r2SCAN meta-GGA predicts that Cr₃O₅ (C2/c, #15) has a crystallographic density Dx of 5.00 g/cm3, a ΔE vs. competing phases of 9 meV/atom, an E_coh of 5.42 eV/atom and an electronic DOS g(EF) of 0.17 per eV per atom.
r2SCAN+U+rVV10 predicts that MnI₂ (manganous iodide) (I-42d, #122) has a crystallographic density Dx of 4.39 g/cm3 and a ΔE vs. competing phases of 59 meV/atom. When MnI2 (CdI2 type, P-3m1) is measured, the density is 5.01 g/cm³ (from X-ray lattice parameters, X-ray diffraction).
DFT (PBEsol) predicts that SnNi₄Zr (F-43m, #216) has a crystallographic density Dx of 9.25 g/cm3 and an electronic DOS g(EF) of 0.99 per eV per atom.
r2SCAN+U+rVV10 predicts that FeAgCl₆ (R3, #146) has a crystallographic density Dx of 3.28 g/cm3 and a ΔE vs. competing phases of 39 meV/atom.
r2SCAN meta-GGA predicts that AlOHF₂ (C2/m, #12) has a crystallographic density Dx of 2.50 g/cm3, a ΔE vs. competing phases of 23 meV/atom and an E_coh of 5.02 eV/atom.
r2SCAN meta-GGA gives PdO2 (Pnnm) (no spin) a crystallographic density Dx of 7.33 g/cm3 and an E_coh of 3.71 eV/atom. When PdO2 (rutile, P42/mnm) is measured, the density is 7.44 g/cm³ (powder, pycnometric).
r2SCAN meta-GGA predicts that Au₄Pr₂La₃ (P6₃/mcm, #193) has a crystallographic density Dx of 9.56 g/cm3, a ΔE vs. competing phases of 80 meV/atom and an electronic DOS g(EF) of 0.97 per eV per atom.
r2SCAN+rVV10 predicts that Hg₃TlSbTe₅ (R-3m, #166) has a crystallographic density Dx of 7.53 g/cm3, a ΔE vs. competing phases of 41 meV/atom and an E_coh of 2.14 eV/atom.
r2SCAN meta-GGA gives SrNi3O6 (C2/m) a crystallographic density Dx of 4.96 g/cm3, a ΔE vs. competing phases of 19 meV/atom and an E_coh of 4.78 eV/atom.
r2SCAN meta-GGA predicts that CdGeN2 (I-42d) has a crystallographic density Dx of 6.78 g/cm3, a ΔE vs. competing phases of 10 meV/atom and an E_coh of 3.73 eV/atom.
r2SCAN meta-GGA gives titanium(IV) oxide-II a crystallographic density Dx of 4.33 g/cm3 and an E_coh of 6.77 eV/atom. Measurements on it find a density of 4.33 g/cm³ (columbite TiO2-II). Measurements on TiO2 (phase not stated) find a cohesive energy of 1916 kJ/mol, or 6.6193 eV per atom (atomization enthalpy from thermochemical formation enthalpies).
r2SCAN+rVV10 gives NbO2 (P21/c) a crystallographic density Dx of 6.42 g/cm3, a ΔE vs. competing phases of 39 meV/atom, an E_coh of 6.96 eV/atom and an electronic DOS g(EF) of 0.07 per eV per atom. In the lab, NbO2 (I41/a) shows a density of 5.9 g/cm³ (single crystal, 293 K). In the lab, NbO2 (tetragonal, I41/a) shows a cohesive energy of 6.9272 eV per atom (0 K).
r2SCAN+rVV10 gives TlHg3O2F3 (C2) a crystallographic density Dx of 10.06 g/cm3 and an E_coh of 2.61 eV/atom.
r2SCAN meta-GGA gives Sc₂BeCa₂N₄ (I4/mmm, #139) a crystallographic density Dx of 3.38 g/cm3, a ΔE vs. competing phases of 127 meV/atom and an E_coh of 5.39 eV/atom.
r2SCAN+U predicts that Co₂AgCl₆ (C2/m, #12) has a crystallographic density Dx of 3.47 g/cm3 and a ΔE vs. competing phases of 23 meV/atom.
r2SCAN+rVV10 predicts that Fe₄Cs₆O₇Se₂ (P-3m1, #164) has a crystallographic density Dx of 4.93 g/cm3 and an E_coh of 4.26 eV/atom.